First-principles data

| Formula | Space group | System | Theory | Result | experiment |
|---|---|---|---|---|---|
| (103)-oriented AgCuHgGeTe4 surface | I-4 | - | DFT (r2SCAN) | surface energy 0.33 J/m2 | - |
| Nb8Rh | R-3 | (01-12) surface | DFT (r2SCAN) | surface energy 2.56 J/m2 | - |
| Ag | Pm-3m | no spin | DFT (r2SCAN) | density 10.15 g/cm³; cohesive energy 2.84 eV/atom; states at Fermi level 0.298 per eV per atom | Ag (Fm-3m): cohesive energy = 284 kJ/mol; Ag (cubic, Fm-3m): density = 10.49 g/cm³ |
| Rb2CdSiTe4 | I-42m | - | r2SCAN+rVV10 | formation energy -0.75 eV/atom | - |